Calculated properties

We ran r2SCAN+rVV10 on monoclinic CaSiGeO5 [C2/c] and found that its V/N is 10.7 A^3/atom.
We ran HSE06 on Ir2TiGa [Fm-3m] and found that its V/N is 14.3 A^3/atom.